DFT results

At the optPBE-vdW level, Ge4Se3Te (space group Pm) shows an energy of formation of -0.20 eV/atom. According to SOGGA, PbSi6C3Ge4 (space group R3m) (remark: doubtful: it includes the strain energy of another functional's geometry) has an energy of formation of 0.42 eV/atom. According to DFT (PBEsol), Ta3Nb4Ir6 (space group R-3m) has an energy of formation of -0.52 eV/atom. At the DFT (r2SCAN) level, CoAl4Ni2Cu (space group P4mm) shows an energy of formation of -0.55 eV/atom. At the DFT (r2SCAN) level, Au2SnP2 (space group P-3m1) shows an energy of formation of 0.17 eV/atom. According to DFT (LDA), Ti3Co2Cu (space group P4/mmm) has an energy of formation of -0.33 eV/atom. According to r2SCAN-L, Ca2Hg3Cu2 (space group C2/m) (remark: doubtful: it includes the strain energy of another functional's geometry) has an energy of formation of -0.21 eV/atom. At the DFT (r2SCAN) level, Mg2Zn2S3Te (space group R3m) shows an energy of formation of -1.08 eV/atom. At the SG4 level, YCuSnS3 (space group P2_1/m) shows an energy of formation of -1.07 eV/atom. According to AM05, Ta2Sn (space group I4/mmm) has an energy of formation of -0.05 eV/atom. At the DFT (PBEsol) level, Ti3Co2Au3 (space group P-62m) shows an energy of formation of -0.47 eV/atom. At the DFT (r2SCAN) level, Ti3Nb3Pt2 (space group Pmm2) shows an energy of formation of -0.62 eV/atom. At the DFT (r2SCAN) level, Cd2Pb4Se3S3 (space group P1) shows an energy of formation of -0.66 eV/atom. At the MACE-MPA-0 (machine-learned potential) level, gallium niobate (GaNbO4) (space group P1) (P1-type order, 59% pairs of dissimilar atoms) shows an energy of formation of -2.36 eV/atom. At the DFT (r2SCAN) level, ZnHg4S5 (space group P3m1) (remark: doubtful) shows an energy of formation of -0.32 eV/atom. At the PET-OMat-S (machine-learned potential) level, V2Te (space group C2/m) shows an energy of formation of -0.14 eV/atom.